{"formula": "TiSnSe4", "case": "ultrathin sheet, on the lattice of HfSnSe4", "xc": "PBEsol", "remark": "doubtful", "DOS near EF (about ±0.2 eV) [states/eV per atom]": 0.268}
{"formula": "AlNbZr2H6", "sg": "#38", "case": "at 1.5 GPa", "xc": "PBE", "DOS near EF (about ±0.2 eV) [states/eV per atom]": 0.301}
{"formula": "ordered Hf0.5Zr0.5C", "sg": "#166", "case": "+1.8% shear strain between [0001] and [1-100]", "xc": "PBEsol", "DOS near EF (about ±0.2 eV) [states/eV per atom]": 0.146, "energy relative to the unstrained structure [meV atom⁻¹]": 2.426, "shearing stress [GPa]": 3.462}
{"formula": "L12 Ni3Ge", "xc": "r2SCAN", "remark": "doubtful", "DOS near EF (about ±0.2 eV) [states/eV per atom]": 0.482}